First-principles data

According to DFT-PBEsol, Li3Zn in P4/mmm has a calculated band gap of 0.00 eV.

At the DFT-HSE06 level, V4FeW3 in Im-3m shows a bulk modulus B of 264 GPa.

According to DFT-PBEsol, NaSnGaF6 in P312 has a second-order elastic constant C13 of 46.31 GPa, a second-order elastic constant C33 of 66.49 GPa, a second-order elastic constant C44 of 29.19 GPa, a polycrystalline Poisson's ratio ν (Hill average) of 0.357, a v_L (polycrystal) of 4.494 km s⁻¹ and a S-wave velocity of the polycrystalline material of 2.119 km s⁻¹.

At the DFT (LDA) level, Sn5SSe3Te in R3m shows a V/N of 26.1 Å3/atom.

At the DFT-PBEsol level, Sr2YScAg2Se6 in Cm shows a formation energy per atom of -1.46 eV atom⁻¹.

According to DFT-r2SCAN, ordered GaSb0.5P0.5 in P-4m2 has a largest normal-mode wavenumber at the simulation cell's Brillouin-zone center of 328.4 cm^-1 and an energy relative to the composition-weighted average of GaP and GaSb in their F-43m forms of 79.00 meV per atom.

According to SevenNet-0 (machine-learned potential), AgNiSb2 in P-3m1 has a second-order elastic constant C44 of 18.18 GPa, a polycrystalline Poisson's ratio ν (Hill average) of 0.395, a v_L (polycrystal) of 3.711 km s⁻¹, a S-wave velocity of the polycrystalline material of 1.549 km s⁻¹ and a Debye temperature (elastic) of 188.5 K.

According to rVV10, AlScGe2O7 in C2 has a calculated band gap of 3.91 eV.

At the HSE06+D3(BJ) level, InAlGa2TeSe3 in Cm (biaxial ε_∥ = +0.8%, (100) plane) (remark: without LO-TO splitting) shows a maximum zone-center phonon frequency (no LO-TO splitting) of 387 cm^-1.

At the DFT-r2SCAN level, SrPbSn2O6 in R3 shows an average ε_∞ of 4.269, a directionally averaged long-wavelength refractive index of 2.066 and a birefringence n_∥ − n_⊥ relative to the optic axis of -0.027.

According to PBEsol+SOC, BaZn2As2 in P4/mmm (remark: doubtful) has an electronic DOS in a window of about ±0.2 eV centered on the Fermi energy of 0.290 states/eV per atom.

According to DFT-HSE06, La2RhCuC in P4/mmm has a lowest zone-center optical phonon frequency (negative if imaginary) of 25.71 cm^-1.

According to GLLB-SC, ordered Hf0.5Zr0.5O2 in Cmmm has a calculated min. direct gap of 6.659 eV.

According to LAK, Pt3S8 in R-3 has an electronic DOS in a window of about ±0.4 eV centered on the Fermi energy of 0.448 states/eV per atom.

At the DFT-HSE06 level, YbHgSn in P63mc (-2% biaxial strain in the (0001) plane) shows a strain energy of 9.203 meV per atom and a ⟨σ_∥⟩ (tension positive) of -2.863 GPa.

At the DFT-r2SCAN level, LiNaAl2S4 in I-4 (fixed LiAgAl2S4 cell) (remark: without LO-TO splitting) shows a maximum zone-center phonon frequency (no LO-TO splitting) of 460 cm^-1.

At the DFT-HSE06 level, KNaO6At2 in R3 shows a density ρ of 5.856 g/cm³, a mean nearest-neighbour distance of 2.075 angstrom, a lattice parameter a of 6.020 angstrom, a unit-cell parameter c of 15.67 angstrom, a mean separation ⟨d⟩ between potassium and its 12 closest neighbors of 3.120 angstrom and a mean separation ⟨d⟩ between sodium and its 12 closest neighbors of 3.064 angstrom.

According to HISS, Sc4Sb3Se in Cmmm has a calculated band gap of 0.00 eV.

At the DFT-PBEsol level, W3VN4 in Pm (remark: without LO-TO splitting) shows a maximum zone-center phonon frequency (no LO-TO splitting) of 701 cm^-1.

At the PET-OMAD-S (machine-learned potential) level, LiHfCu4 in F-43m shows a bulk modulus B of 120 GPa.

At the DFT-PBEsol level, TaO in R-3m (at 8 GPa) (remark: without LO-TO splitting) shows a maximum zone-center phonon frequency (no LO-TO splitting) of 367 cm^-1.

According to DFT-HSE06, HfTaNbAu in F-43m has a V/N of 18.3 Å3/atom.

At the DFT-PBEsol level, Cs2Ga2SeTe3 in C2 shows a formation energy per atom of -0.73 eV atom⁻¹.

According to MACE-MPA-0 (machine-learned potential), PdCu7 in Fm-3m has a lowest zone-center optical phonon frequency (negative if imaginary) of 92.30 cm^-1.

According to DFT (LDA), AlZrTa in Cmme has an electronic DOS in a window of about ±0.2 eV centered on the Fermi energy of 1.034 states/eV per atom.

According to r²SCAN+rVV10, cadmium cyanamide in R-3m (sheared by +3% between the [0001] and [11-20] axes) has a calculated min. direct gap of 2.669 eV.

At the DFT-r2SCAN level, SrPdO3 in C2/m shows a lowest zone-center optical phonon frequency (negative if imaginary) of 73.89 cm^-1, an average ε_∞ of 5.470 and a directionally averaged long-wavelength refractive index of 2.339.

According to DFT-PBEsol, KNaI2Cl4 in P-1 has a Voigt–Reuss–Hill shear modulus of 3.85 GPa, a Young's modulus E in the Hill approximation of 10.22 GPa, a largest normal-mode wavenumber at the simulation cell's Brillouin-zone center of 262.7 cm^-1, an energy relative to the composition-weighted average of KICl2 and NaICl2 in their C2/c forms of 3.033 meV per atom, a polycrystalline Poisson's ratio ν (Hill average) of 0.328 and a v_L (polycrystal) of 2.302 km s⁻¹.

According to vdW-DF-cx, ScIn2AlN4 in R-3m (biaxial ε_∥ = +3.6%, (0001) plane) has a V/N of 12.1 Å3/atom.

According to DFT (LDA), trivanadium silicide in P4/mmm has an electronic DOS in a window of about ±0.2 eV centered on the Fermi energy of 0.990 states/eV per atom and an average band velocity magnitude at E_F of 2.324 10⁵ m/s.

At the rMS-RPBEl level, Sc2TiN3 in P-3m1 shows a V/N of 10.9 Å3/atom.

According to WC, Ti3Cd2 in R-3m (fixed Ti3Al2 cell) has a total magnetic moment per atom of 0.42 Bohr magnetons per atom.